Calculations on the reaction ZnEt2 → C4H9Zn* + H* (by C-H scission; ZnEt2 = diethylzinc) on Mo (110), bare (1.12 nm² cell, gas at 10 Pa) with transition-state theory on optB88-vdW//r2SCAN+rVV10 (remark: r2SCAN+rVV10 missed its lab check on sticking probabilities; other bonds change too; with estimated vibrations) yield a base-10 logarithm of the reverse rate coefficient in s⁻¹ at 250 °C of 1.0.

With r2SCAN+rVV10, we obtain for CO adsorbed on a β-Si3N4(0001) surface terminated with 6.0 NH2 nm⁻² and 6.0 NH nm⁻² (coverage 0.67 per nm², intact) (remark: at best metastable, as a reacted form is lower in r2SCAN+rVV10) an adsorbate charge state from Bader charge analysis (net charge, electron gain negative) of -0.02 e and a vacuum level shift ΔE_vac due to adsorption of 0.07 eV.

With r2SCAN+rVV10, we obtain for the band of the antisymmetric deformation of CH3 bonded to C (12 modes per cell) at the reacting site after the step O-H* + Mo(NtBu)2(NMe2)2 → O-Mo(NtBu)2(NMe2)* + HNMe2 on α-cristobalite SiO2(101) with 4.9 single silanols per nm² (1.6 nm² cell) (remark: not checked against measurements; the product may have lower forms) an infrared intensity I⊥ (per cell, field perpendicular to the surface plane) of 14 km/mol.

With r2SCAN+rVV10//rev-vdW-DF2, we obtain for the reaction of adsorbed W(CH3) with adsorbed H to give adsorbed W and adsorbed CH4 on the Si-terminated (112) surface of tetragonal WSi2 (remark: this method puts whole depositions too far uphill) a ΔEr (each adsorbed species calculated separately) of 1.10 eV.

Calculations on a Zn atom (with a share of the trapped electrons; neighbours O at 2.01, 2.01 and 2.26 Å; nearest metal Zn at 2.44 Å; 2.42 Å from the defect) at an O vacancy (charge 0; the missing O was bonded to 1 Ga and 2 Zn; nearest metals Zn at 1.8 Å, Zn at 2.4 Å, Ga at 3.5 Å, Zn at 3.6 Å and Zn at 3.6 Å) in amorphous InGaZnO4 with HSE06 ΔSCF on r2SCAN geometries (remark: not checked against measurements; a learned potential made the glass; it may ionize in a larger cell; includes a lasting rearrangement of the glass) yield an EB(Zn 2p) − ⟨EB(Zn 2p, defect-free film)⟩ of -0.89 eV.

With transition-state theory on HSE06-D3(BJ)//r2SCAN+rVV10, we obtain for the reaction [C6H6N]* + W(CO)6 → [C6H6N]W(CO)5* + CO at a full inhibitor layer of aniline (bound by aniline + OH* → C6H6N* + H2O; 4.5 per nm²), less one molecule per cell, on a-Al2O3 with a surface OH coverage of 7.2 per nm² (1.11 nm² cell, gas at 10 Pa) (remark: not checked against measurements; one patch of a glass that a learned potential made; the slab has a lower form; with estimated vibrations) a log10 of the net rate per site in s⁻¹ at 150 °C, ignoring competing reactions of -18.0, a log10 of the net rate per site in s⁻¹ at 250 °C, ignoring competing reactions of -14.7 and a log10 of the net rate per site in s⁻¹ at 350 °C, ignoring competing reactions of -12.4.

Calculations on the gas-phase ion-pair formation e⁻ + GeHMe3 → GeMe3⁺ + H⁻ + e⁻ with B2GP-PLYP-D3(BJ)//ωB97X-D3(BJ) (remark: not checked against measurements) yield a thermodynamic threshold energy at 0 K of 9.31 eV.

Calculations on the gas-phase dissociative ionization e⁻ + Pt(CO)2(NCMe) → Pt(CO)(NCMe)⁺ + CO + 2 e⁻ (NCMe: acetonitrile) with B2GP-PLYP-D3(BJ)//ωB97X-D3(BJ) (remark: not checked against measurements) yield a thermodynamic threshold energy at 0 K of 8.70 eV.

Calculations on an extra H atom at an interstitial site in a stack of monoclinic ZrO2(010) between TiN(001) electrodes (3.6 Å inside the electrode from interface 2, 9.2×10¹³ per cm²) with HSE06 (remark: one site in one model; only its sign was checked against measurements) yield a shift of the metal/oxide barrier for electrons (positive toward higher effective work function) of 0.03 eV.

With harmonic transition-state theory on optB88-vdW//rev-vdW-DF2, we obtain for the dissociation step *CCHCHCCHC → *CHCCHCHC + *C on the (111) facet of Rh (remark: the same calculation in rev-vdW-DF2 missed its lab check on barriers) a log10 of the forward rate constant in s⁻¹ at 200 °C of 0.8, a log10 of the forward rate constant in s⁻¹ at 300 °C of 3.0, a log10 of the forward rate constant in s⁻¹ at 400 °C of 4.6 and a log10 of the site-normalized backward rate constant in s⁻¹ at unit coverages, 300 °C of 3.3.

Calculations on a free-standing (110) film of 6 cation layers cut from tetragonal (P42/nmc) Hf0.5Zr0.5O2 (indexed on a 3.6 × 3.6 × 5.2 Å cell, Hf and Zr in alternate planes, with 3 H2O taken up on each face per 26 Å² cell) with r2SCAN+rVV10 (remark: not checked against measurements; some molecules are loosely bound and turn easily; sensitive to the arrangement of H) yield an average bond length d_avg in cation layer 1 counted from the side where the vacuum level is higher of 2.194 Å, an average bond length d_avg in cation layer 2 counted from the side where the vacuum level is higher of 2.129 Å, an average bond length d_avg in cation layer 3 counted from the side where the vacuum level is higher of 2.155 Å, an average bond length d_avg in cation layer 4 counted from the side where the vacuum level is higher of 2.155 Å, an average bond length d_avg in cation layer 5 counted from the side where the vacuum level is higher of 2.129 Å and an average bond length d_avg in cation layer 6 counted from the side where the vacuum level is higher of 2.193 Å.

Calculations on a Zn atom (bonded to 4 O; 2.65 Å from the defect) at an O vacancy holding one H (charge +1; as H on metal; the missing O was bonded to 1 Ga and 3 Zn; nearest metals Zn at 1.7 Å, Zn at 1.8 Å, Zn at 2.6 Å, Ga at 3.2 Å and Ga at 3.2 Å) in gallium zinc oxide (amorphous, 1 Ga per 1 Zn) with LAK on r2SCAN geometries (remark: such values missed their lab check; a learned potential made the glass; includes a lasting rearrangement of the glass) yield a ⁶⁷Zn quadrupole coupling constant (C_Q) of 29.2 MHz.

Calculations on the surface reaction SiCl4* → SiCl3* + Cl* on the Ni-terminated δ-Ni2Si(100) surface (axes b < a < c) with rev-vdW-DF2 (remark: this method missed its lab check; the saddle is mainly another motion than the bond's breaking) yield a transition-state energy relative to the adsorbed reactant of 0.40 eV and an apparent activation energy relative to the gas-phase reactant of -0.55 eV.

Calculations on the reaction [C5H14NSi]* + SiH(NMe2)3 → NMe2* + [C5H14NSi]SiH(NMe2)2* (SiH(NMe2)3 = tris(dimethylamino)silane) at a full inhibitor layer of (dimethylamino)trimethylsilane (bound by SiMe3(NMe2) → SiC5H14N* + ½ H2; 1.9 per nm²) on Ru (0001), bare (1.57 nm² cell, gas at 10 Pa) with transition-state theory on optB88-vdW//r2SCAN+rVV10 (remark: not checked against measurements; from a constrained structure, not a true saddle; the final products' energy is unknown; with estimated vibrations) yield a log10 of the net rate per site in s⁻¹ at 150 °C, ignoring competing reactions of -46.1, a log10 of the net rate per site in s⁻¹ at 250 °C, ignoring competing reactions of -38.1 and a log10 of the net rate per site in s⁻¹ at 350 °C, ignoring competing reactions of -32.6.

With RPBE//r2SCAN+rVV10, we obtain for the reaction NH2* + H* → NH3(g) (recombinative desorption) at two neighbouring top atoms (Ga-NH2 and Ga-H) on otherwise H-covered In0.25Ga0.75N(0001) (H on three top atoms in four, 1.11 nm² cell) (remark: not checked against measurements; one random arrangement of the alloy) a reaction energy to the separated products of 1.67 eV, a reaction energy to the adsorbed products, before desorption of 0.66 eV and an energy required to desorb the gaseous product of 1.01 eV.

Calculations on the reaction Hf-O + HCl → Hf-Cl + H-O of one molecule with one Hf-O bond in HfO2 with an amorphous structure (at one 2.1 Å bond picked as typical, with the attacked Hf bonded to 7 O, and the leaving O to 3 Hf at angles of 110° and 118° to the bond) with rev-vdW-DF2 on r2SCAN+rVV10 geometries (remark: the same calculation in r2SCAN+rVV10 missed its lab check on reaction energies; a learned potential made the glass; other bonds change too; the search is unsure in glasses with a metal; the molecule falls apart with no barrier; the attacked bond doesn't fully break) yield an energy change on reaction, starting from the free gas and the gas-free glass (negative when favoured) of 1.66 eV.

With ωB97X-D3(BJ), we obtain for the gas-phase addition reaction of MoO2F2 with HI giving MoO(OH)F2I a S(products) − S(reactants) at 298 K and 1 bar of -131.7 J/(mol K) and a ZPE contribution to the enthalpy of reaction of 15.0 kJ/mol.

With HSE06, we obtain for H at an interstitial site in amorphous In-Zn oxide (In:Zn = 1:2 at. ratio) (mean over 3 sites with 2 In + 1 Zn around the site, Fermi level at the conduction band minimum, against ½H2) (remark: a learned potential made the glass; not checked against measurements; some of its traps are shallow in r2SCAN, and may ionise in a larger cell) a defect formation energy ΔEf(q = -1) with q = -1 limited to hydride geometries of 1.32 eV.

Calculations on orthorhombic Pca2_1 ZrO2:Ce with Ce on 12.5% of cation sites and the dopants put into adjacent cation planes in turn, the planes normal to the polar phase's c axis (stress-free, Zr28Ce4O64 cell) with PBEsol (remark: not checked against measurements) yield a B_VRH of 206 GPa and a shear modulus G (VRH) of 93 GPa.

With r2SCAN + T-matrix and Boltzmann transport, we obtain for Te on Si's site in diamond cubic Si (space group Fd-3m) (charge +1, 1 unpaired electron, no free-carrier scattering, 1e20 defects/cm³) (remark: this method missed its lab check on dopants that give free carriers; leaves out scattering by the defect's spin or reorientation; sensitive to a small gap between the defect's levels) an average phonon-defect relaxation rate 1/τ at 1 THz, mass mismatch only of 0.40 ns⁻¹, an average phonon-defect relaxation rate 1/τ at 1.5 THz, mass mismatch only of 2.8 ns⁻¹, an average phonon-defect relaxation rate 1/τ at 2 THz, mass mismatch only of 17 ns⁻¹, an average phonon-defect relaxation rate 1/τ at 3 THz, mass mismatch only of 330 ns⁻¹, an average phonon-defect relaxation rate 1/τ at 4 THz, mass mismatch only of 88 ns⁻¹ and an average phonon-defect relaxation rate 1/τ at 6 THz, mass mismatch only of 63 ns⁻¹.

With harmonic transition-state theory on r2SCAN+rVV10//rev-vdW-DF2, we obtain for the reaction SiH3SiH2SiH2* → SiH3SiH2* + SiH2* on Si-terminated C54-TiSi2(111) (remark: the same calculation in rev-vdW-DF2 missed its lab check on barriers) a log10 of the forward rate constant in s⁻¹ at 200 °C of 6.6, a log10 of the forward rate constant in s⁻¹ at 300 °C of 7.8, a log10 of the forward rate constant in s⁻¹ at 400 °C of 8.6 and a log10 of the site-normalized backward rate constant in s⁻¹ at unit coverages, 300 °C of 6.4.

Calculations on the gas-phase reaction Bi(NMe2) → Bi + NMe2 with a collision-limit estimate on ωB97M(2)//PBE0-D3(BJ) (remark: not checked against measurements; a ground state's spin is unsure) yield an upper limit of log10 k∞ (k∞ in s⁻¹) at 200 °C of -0.5, an upper limit of log10 k∞ (k∞ in s⁻¹) at 300 °C of 2.3 and an upper limit of log10 k∞ (k∞ in s⁻¹) at 400 °C of 4.3.

With r2SCAN, we obtain for an O atom (neighbours Ga at 1.88 Å (which has 3 O), In at 2.17 Å (5 O), In at 2.18 Å (6 O), Zn at 2.44 Å (6 O); 3.19 Å from the defect) at an O vacancy holding one H (charge 0; as H on metal; the missing O was bonded to 3 In and 1 Ga; nearest metals Ga at 1.8 Å, In at 2.4 Å, In at 2.5 Å, In at 2.6 Å and Ga at 3.4 Å) in amorphous mixed oxide of indium, gallium and zinc in the atomic proportions 2:1:2 (remark: not checked against measurements; a learned potential made the glass; it may ionize in a larger cell; this form is never the stable one in HSE06) a ¹⁷O a_iso of -51.7 MHz, a smallest-magnitude principal value of the ¹⁷O hyperfine tensor of -40.6 MHz, an intermediate-magnitude principal component of the oxygen-17 hyperfine interaction of -41.0 MHz and a principal ¹⁷O hyperfine coupling constant of largest magnitude of -73.4 MHz.

With r2SCAN, we obtain for polar Pca2₁ ZrO2 containing Sb on 12.5% of cation sites together with compensating O-site vacancies on 3.12% of O sites (stress-free, one quasi-random Zr28Sb4O62 cell, uniform polarization reversal with the polar and spacer layers swapping roles) (remark: the same calculation in r2SCAN+rVV10 missed its lab check; real films switch at far lower fields) a forward-switching intrinsic Ec, from the steepest gradient of the energy–polarization path of 7.7 MV/cm and a backward intrinsic coercive field (maximum-slope estimate from the switching path) of 2.4 MV/cm.

With rev-vdW-DF2, we obtain for the splitting of surface-bound C2H2 into surface-bound CHC and H on the Al/Ni-terminated (110) face of NiAl already carrying 3.2 adsorbed iodine atoms per square nanometer (0.94 nm² cell) (remark: the barrier may be too high, as the path starts above the reactants' lowest state) a transition-state C–H bond length for the bond being broken of 1.56 Å, a magnitude of the imaginary vibrational wavenumber at the saddle point, slab kept rigid of 794 1/cm, a transition-state net Bader charge of the adsorbate of -1.56 e and a zero-point energy contribution to the forward activation barrier of -0.16 eV.

Calculations on a Zn atom (bonded to 3 O and 1 H; to 4 O without the defect; 1.94 Å from the defect) at an O vacancy holding one H (charge +1; as H on metal; the missing O was bonded to 2 Ga and 2 Zn; nearest metals Ga at 1.9 Å, Zn at 2.1 Å, Zn at 2.5 Å, Ga at 3.0 Å and Zn at 3.1 Å) in amorphous In-Ga-Zn oxide (In:Ga:Zn = 1:3:6) with HSE06 on r2SCAN geometries (remark: such values missed their lab check; a learned potential made the glass) yield a ⁶⁷Zn quadrupole coupling constant (C_Q) of 36.0 MHz.

With r2SCAN-D4//ωB97X-D3(BJ), we obtain for the gas-phase dissociative electron attachment e⁻ + GeMe(OH)3 → Ge(OH)3⁻ + CH3 (remark: not checked against measurements) a thermodynamic threshold energy at 0 K of 0.82 eV.

Calculations on Fe_Ga in beta-Ga2O3 (on the Ga site with 6 O neighbours at a mean 2.00 Å, net spin 4 μB at charge +1 and 5 μB at charge 0) with HSE06 (remark: the spin is unsure; such barriers missed their lab check, and real ones can be far lower) yield a classical thermal barrier for electron capture from the 1D configuration-coordinate model, starting charge state +1 of 0.95 eV.

With LAK on r2SCAN geometries, we obtain for a Ga atom (bonded to 5 O at 1.86 to 2.04 Å) in amorphous In-Ga oxide (In:Ga = 2:1) (defect-free, quenched sample 2) (remark: such values missed their lab check; a learned potential made the glass) a quadrupole interaction constant C_Q of the ⁷¹Ga nucleus of 8.0 MHz.

Calculations on orthorhombic TiRuSi (space group Pnma, orthorhombic) (r2SCAN structure, axes b < a < c) with LAK + Boltzmann transport with a constant mean free path (remark: not checked against measurements) yield a relative resistivity change in a transverse magnetic field (orbital effect, averaged over three axes, B times mean free path of 100 T nm) of 1.7 %, a relative resistivity change in a transverse magnetic field (orbital effect, averaged over three axes, B times mean free path of 1000 T nm) of 66 %, an orbital magnetoresistance with field parallel to current (average of three axes, B times mean free path = 100 T nm) of 0.47 % and an orbital magnetoresistance with field parallel to current (average of three axes, B times mean free path = 1000 T nm) of 8.1 %.

With harmonic transition-state theory on rev-vdW-DF2, we obtain for the reaction IrF* → Ir* + F* on Ir(111) precovered with 16.5 Si per nm² (1.03 nm² cell) (remark: this method missed its lab check on clean surfaces' barriers; the surface itself rearranges; the layer rearranges into a lower form than its reference; the layer has a lower arrangement that the search missed; the barrier may be far too high, as the path may not begin at the reactant's lowest pose; counts from the reactant's rearranged layer; the top may be too high, as its layer is in a higher form than the reactant's; the layer is metastable) a log10 of the forward rate constant in s⁻¹ at 200 °C of 7.9, a log10 of the forward rate constant in s⁻¹ at 300 °C of 8.7 and a log10 of the forward rate constant in s⁻¹ at 400 °C of 9.3.

With LDA, we obtain for bilayer 3R-WS2 with stacking sequence AbA-BcB from bottom to top (under a vertical pressure of 0.5 GPa, sites lettered from the bottom, anions in capitals) (remark: not checked against measurements) a valence band edge Ev relative to the vacuum above the top surface of -5.486 eV and a conduction band minimum relative to the top vacuum level of -4.199 eV.